DFT results

| formula | symmetry | system | functional | remark | result |
|---|---|---|---|---|---|
| CrMo3C2N2 | P3m1 | (11-20) surface, 5.6 Å film | r²SCAN+rVV10 | - | density of states within about 0.2 eV of the Fermi energy 0.470 states/eV per atom; degree of spin polarisation around EF 9.63 %; max. atomic spin moment ms 1.965 μ_B |
| V8Cr(100) | I4/mmm | 4.4 Å film | DFT (r2SCAN) | - | density of states within about 0.2 eV of the Fermi energy 0.878 states/eV per atom |
| WPt2 | - | thin (010)-oriented layer, about 8 Å thick, with Pd for the outermost Pt | MS0 | - | density of states within about 0.2 eV of the Fermi energy 0.907 states/eV per atom |
| YRh2Sn(100) | I4/mmm | 4.5 Å film | DFT (PBEsol) | - | density of states within about 0.2 eV of the Fermi energy 0.493 states/eV per atom |
| SrPtAuSn2 | P4/nmm | (100) surface, 4.7 Å film | TASK | - | density of states within about 0.2 eV of the Fermi energy 0.410 states/eV per atom |
| SrPt4Ga2(001) | P42/mnm | 6.0 Å film | hybrid DFT (HSE06) | - | density of states within about 0.2 eV of the Fermi energy 0.371 states/eV per atom |
| W2Al5(100) | P4/mbm | 13.7 Å film | MS0 | doubtful | density of states within about 0.2 eV of the Fermi energy 0.521 states/eV per atom |
| Mg2AuAg | - | (110) film, about 9 Å thick, with Cu for the outermost Ag | DFT (PBEsol) | doubtful | density of states within about 0.2 eV of the Fermi energy 0.359 states/eV per atom |
| YCu3P2 | P-3m1 | - | DFT (r2SCAN) | - | density of states within about 0.2 eV of the Fermi energy 0.064 states/eV per atom |
| VTaNbC3(110) | I4mm | 8.7 Å film | DFT-LDA | - | density of states within about 0.2 eV of the Fermi energy 0.482 states/eV per atom |
| Ba2SnBi2 | P4/mbm | (100) surface, 16.8 Å film | DFT-LDA | - | density of states within about 0.2 eV of the Fermi energy 0.417 states/eV per atom |
| TiVMoCo(110) | P4mm | 8.5 Å film | DFT (r2SCAN) | - | density of states within about 0.2 eV of the Fermi energy 1.001 states/eV per atom |
| Au2Zn2Al | - | thin (010)-oriented layer, about 14 Å thick (on the ordered crystal's own axes), with Ni for the outermost Au | DFT (PBEsol) | doubtful: the cells may differ in a second way, such as a distortion that only some of them made, so their differences needn't come from the stated change | density of states within about 0.2 eV of the Fermi energy 0.349 states/eV per atom |
| Sc5RhIn4 | P4/mmm | - | hybrid DFT (HSE06) | doubtful | density of states within about 0.2 eV of the Fermi energy 0.362 states/eV per atom; degree of spin polarisation around EF 10.71 % |
| SrCo2Ga2(100) | I4/mmm | 6.2 Å film | HISS | - | density of states within about 0.2 eV of the Fermi energy 0.274 states/eV per atom; max. atomic spin moment ms 1.902 μ_B |
| GdHg | Pm-3m | (110) surface, 13.1 Å film | DFT (r2SCAN) | - | density of states within about 0.2 eV of the Fermi energy 0.721 states/eV per atom; degree of spin polarisation around EF 23.68 %; max. atomic spin moment ms 7.503 μ_B |
| MoCr2(10-10) | P63/mmc | 8.2 Å film | TM | - | density of states within about 0.2 eV of the Fermi energy 1.258 states/eV per atom |
| PtNb2S4Se2 | C2/m | two-dimensional crystal, 2 layers | HSE06+D3(BJ) | - | density of states within about 0.2 eV of the Fermi energy 0.130 states/eV per atom |
| WMo2Ge4Si2 | Fmm2 | - | hybrid DFT (HSE06) | - | density of states within about 0.2 eV of the Fermi energy 0.064 states/eV per atom |
| MnAl5(10-10) | P6322 | 12.4 Å film | OFR2 | doubtful | density of states within about 0.2 eV of the Fermi energy 0.547 states/eV per atom |
| BaPdSiGe2(100) | I4mm | 6.8 Å film | DFT (r2SCAN) | doubtful | density of states within about 0.2 eV of the Fermi energy 0.458 states/eV per atom |
| BaSi(010) | Pnma | 4.1 Å film | MVS | - | density of states within about 0.2 eV of the Fermi energy 0.917 states/eV per atom |
| Ta5WRu4(101) | P4/mmm | 9.4 Å film | BLYP | - | density of states within about 0.2 eV of the Fermi energy 0.772 states/eV per atom |
| Hf5Zr2N2(010) | C2/m | 8.8 Å film | DFT (r2SCAN) | - | density of states within about 0.2 eV of the Fermi energy 0.758 states/eV per atom |